cadmium arsenide (CdAs) (Fm-3m, No. 225) was studied in LAK (remark: doubtful: it includes the strain energy of another functional's geometry), where its energy difference ΔE with respect to the Pbca phase equals 330.1 meV per atom.
anatase TiO2 (I41/amd) was studied in Buckingham (force field), where its energy difference ΔE with respect to the Pbca phase equals 41.81 meV per atom.
PdS2 (P-3m1) was studied in DFT (PBE) (remark: doubtful: it includes the strain energy of another functional's geometry), where its energy difference ΔE with respect to the Pbca phase equals 73.12 meV per atom.
Within DFT (PBEsol), HfO2 (P42/nmc) is found to have an energy difference ΔE with respect to the Pbca phase of 37.48 meV per atom.
In2O3 (Pbcn) was studied in SevenNet-0 (machine-learned potential), where its energy difference ΔE with respect to the Pbca phase equals 8.70 meV per atom.
silver difluoride (P42/mnm, No. 136) was studied in r2SCAN+D4 (remark: doubtful: it includes the strain energy of another functional's geometry), where its energy difference ΔE with respect to the Pbca phase equals 22.80 meV per atom.